r2SCAN meta-GGA run on ZnPtNb2 (No. 47) finished: C44 = 121 GPa, C55 = 27.7 GPa, C66 = 135 GPa
r2SCAN meta-GGA run on antiperovskite SnFe3C finished: C11 = 279 GPa, C12 = 81.3 GPa, C44 = 69.1 GPa
r2SCAN meta-GGA run on NbSr5N5 (No. 57) finished: C44 = 40.5 GPa, C55 = 40.0 GPa, C66 = 22.3 GPa
r2SCAN meta-GGA run on Ga2Zn6Y (No. 123) finished: C11 = 164 GPa, C12 = 32.8 GPa, C13 = 63.8 GPa, C33 = 134 GPa, C44 = 43.1 GPa, C66 = 40.9 GPa
r2SCAN meta-GGA run on Zr8C4O3 (C2/m) finished: C11 = 396 GPa, C12 = 110 GPa, C13 = 110 GPa, C22 = 371 GPa, C23 = 102 GPa, C33 = 399 GPa
r2SCAN meta-GGA run on Sc2ZnGa2 (P4/mbm) finished: C11 = 144 GPa, C12 = 53.3 GPa, C13 = 60.1 GPa, C33 = 154 GPa, C44 = 78.7 GPa, C66 = 59.8 GPa
r2SCAN meta-GGA run on PdCuSb2 (P-3m1) finished: C11 = 132 GPa, C12 = 91.2 GPa, C13 = 68.9 GPa, C33 = 166 GPa, C44 = 31.8 GPa, C14 = -0.1 GPa
r2SCAN meta-GGA run on CsLaC2O6 (No. 15) finished: C46 = -1.1 GPa